First-principles data

Crystal, System, Method, Remark, Result
gas-phase reaction Al(N(CH3)2)2(dmap) → AlH(N(CH3)2)(dmap) + CH3NCH2, dmap: 1-dimethylamino-2-propoxide, r²SCAN-D4//PBE0-D3(BJ), the same calculation in ωB97M-V missed its lab check on main-group barriers, activation enthalpy of an individual reaction step at 298 K 197.6 kJ mol⁻¹
the gas-phase reaction Be(NEtMe)2 → BeH(NEtMe) + MeN=CHMe, -, ωB97M-V//PBE0-D3(BJ), not checked against measurements; the saddle lies below the separated products, single-step barrier height in enthalpy at 298 K 156.4 kJ mol⁻¹; one-step Gibbs energy of the transition state relative to the reactants at 298 K and 1 bar 158 kJ mol⁻¹; one-step Gibbs energy of the transition state relative to the reactants at 500 K and 1 bar 158 kJ mol⁻¹; one-step Gibbs energy of the transition state relative to the reactants at 700 K and 1 bar 159 kJ mol⁻¹